Computed values

Task: estimate the DFT-PBEsol result for InAl₄N₅ (R3m).
Answer: bulk modulus B_0 183 GPa

Task: estimate the rVV10 result for ScSeF (C2/m).
Answer: bulk modulus B_0 71 GPa